Computed values

According to r2SCAN meta-GGA, Al substituting for Co at the coincidence interface of CoAl(110) with Si-terminated 3C-SiC(111) (substituting on the most compressed Co site, one antisite atom per 0.90 nm², matched at 8:11 surface cells, rotated by 12.4°, SiC strained by 3.1% and -3.3%) (remark: not checked against measurements; an idealized interface, with no sites tried inside the SiC; the host has moments that may be an artifact; may not be fully relaxed; the interface was relaxed in a higher electronic state) has a segregation energy from a substitutional site in bulk CoAl (negative if bound) of -0.15 eV.